According to GGA-PBEsol, Ga₂PSb (P3m1) has a cell volume per atom of 24 Å3/atom. According to HSE06@PBE, a 2D form of 2H-stannic sulfide (P3̄m1) (5-layer slab) has a CBM depth below vacuum of 5.0 eV. Experiment gives SnS2 (P-3m1) an electron affinity of 4.24 eV.